formula, system, functional, remark, formation energy at the electrode's Fermi level (against hcp Hf and fcc Al) [eV]
Al site occupied by Hf in a stack of amorphous Al2O3 between two Mo(110) contacts with an extra 6.2 O per nm², "distance 2.3 Å to the electrode's outermost atomic plane, interface 1, bonds to 5 O, 8.9×10¹³ cm⁻²", r2SCAN, one site in one model; not checked against measurements, -0.59